Computed values

| Formula | Space group | Functional | Result |
|---|---|---|---|
| CdZnSe$_2$ | R3m | PET-MAD-S 1.6+D3(BJ) (machine-learned potential) | volume 25.2 Å³ per atom |
| W4S3Se5 | Cm | AM05 | theoretical band gap 0.81 eV |